1. amorphous InGaZnO4 of low density (4.75 g/cm³), O atom (bonded to 1 In, 1 Ga and 1 Zn; 3.05 Å from the defect) at interstitial H (charge -1; as H on metal; nearest metals Ga at 1.5 Å, Ga at 3.2 Å and In at 4.0 Å): DFT (r2SCAN) (remark: such values missed their lab check; a learned potential made the glass; usually not the lowest form at this charge) quadrupole coupling C_Q of ¹⁷O 5.88 MHz, field-gradient asymmetry η 0.28